Calculated properties

With HSE06, we obtain for a Si dangling bond (backed by three O) with added H near the interface of SiO2 on Si0.75Ge0.25(001) strained to Si (a-SiO2 side of interface 2, d = 3.6 Å) (remark: one site in one model; shallow levels aren't counted; a lower structure may be missing) a stable charge across the gap of Si0.75Ge0.25 of 0.00 e.